DFT results

* Ir2Sn (Pnma): vdW-DF3-opt2 average DOS within approximately ±0.4 eV of the Fermi level 0.560 states/eV per atom
* LaPtPdIn (P-6m2, #187), Ni(Pt) center, 1 of 8 replaced: WC average DOS within approximately ±0.4 eV of the Fermi level 0.499 states/eV per atom
* CaNi5Al7 (Imm2, #44), neutral Ca(Al) center (next to 6 Al and 4 Ni), 26-site supercell: DFT-PBEsol average DOS within approximately ±0.4 eV of the Fermi level 0.512 states/eV per atom
* MnPd2Ga (P4/mmm, #123): DFT-PBEsol average DOS within approximately ±0.4 eV of the Fermi level 0.514 states/eV per atom, spin polarisation near the Fermi level -59.70 %, largest single-site spin moment (m_max) 3.849 μB
* La2AuGe (P4/mmm, #123), neutral v(Ge) center, 32-site supercell: BLYP average DOS within approximately ±0.4 eV of the Fermi level 0.906 states/eV per atom
* T′-phase lanthanum cuprate, Br(O) center (6-fold site), 1 of 20 replaced: hybrid DFT (HSE06) average DOS within approximately ±0.4 eV of the Fermi level 0.052 states/eV per atom
* Sr3Zr2RuO9 (P4/mmm, #123), Y(Sr) center (site 1 of 2), 1 of 6 replaced: hybrid DFT (HSE06) average DOS within approximately ±0.4 eV of the Fermi level 0.076 states/eV per atom, spin polarisation near the Fermi level -99.11 %, largest single-site spin moment (m_max) 1.003 μB
* Ni7Zn3 (C2/m, #12), Al(Ni) center (site 2 of 4), 7.14% Al doping: optB88-vdW average DOS within approximately ±0.4 eV of the Fermi level 0.990 states/eV per atom, cell spin magnetic moment 0.030 μB, largest single-site spin moment (m_max) 0.004 μB
* NbPtCu4 (F-43m, #216), Zn(Cu) center, 1 of 16 replaced: r²SCAN+SOC average DOS within approximately ±0.4 eV of the Fermi level 0.448 states/eV per atom
* YZnGa5 (P4/mmm, #123): hybrid DFT (HSE06) average DOS within approximately ±0.4 eV of the Fermi level 0.298 states/eV per atom
* Ir3Rh (C2/m, #12), neutral Ir(Rh) center, 32-site supercell: DFT (r2SCAN) average DOS within approximately ±0.4 eV of the Fermi level 0.984 states/eV per atom
* La3Pd4Ge4 (C2/m, #12), Bi(Ge) center (5-fold site), 1 of 12 replaced: hybrid DFT (HSE06) average DOS within approximately ±0.4 eV of the Fermi level 0.486 states/eV per atom
* VHf4TaC6 (P1, #1), neutral Va(Hf) center (site 4 of 4), 36-site supercell: mBEEF average DOS within approximately ±0.4 eV of the Fermi level 0.246 states/eV per atom
* ZrBi (P2_13, #198): r²SCAN+SOC average DOS within approximately ±0.4 eV of the Fermi level 0.474 states/eV per atom
* Ca3PdZn8 (C2/m, #12), Cd(Ca) center (16-fold site), 1 of 9 replaced: DFT (r2SCAN) average DOS within approximately ±0.4 eV of the Fermi level 0.365 states/eV per atom
* YPtAg2 (I4/mmm, #139), Mg(Ag) center, 1 of 18 replaced: DFT (r2SCAN) average DOS within approximately ±0.4 eV of the Fermi level 0.298 states/eV per atom
* MgNi2Al (Fm-3m): HISS average DOS within approximately ±0.4 eV of the Fermi level 0.397 states/eV per atom
* A15 Nb3Bi, Sb(Bi) center, 1 of 8 replaced: DFT (r2SCAN) average DOS within approximately ±0.4 eV of the Fermi level 0.575 states/eV per atom
* Pd6TeS (Amm2, #38): hybrid DFT (HSE06) (remark: doubtful: it relaxed to a cell whose proportions differ from the given one's by over 8%) average DOS within approximately ±0.4 eV of the Fermi level 0.295 states/eV per atom
* TiAl7 (C2/m, #12), Ta(Ti) center, 1 of 9 replaced: DFT-PBEsol (remark: doubtful) average DOS within approximately ±0.4 eV of the Fermi level 0.497 states/eV per atom
* Mg4IrCu3 (P4/mmm, #123): DFT (r2SCAN) average DOS within approximately ±0.4 eV of the Fermi level 0.360 states/eV per atom
* Sr4Zn3Ge (Pmm2, #25), neutral v(Ge) center, 32-site supercell: DFT-PBEsol average DOS within approximately ±0.4 eV of the Fermi level 0.799 states/eV per atom
* PdAgSb4 (P4/mmm, #123): DFT (r2SCAN) average DOS within approximately ±0.4 eV of the Fermi level 0.434 states/eV per atom
* LaIrGe2Si (I4mm, #107), neutral Si(Ge) center, 25-site supercell: hybrid DFT (HSE06) average DOS within approximately ±0.4 eV of the Fermi level 0.258 states/eV per atom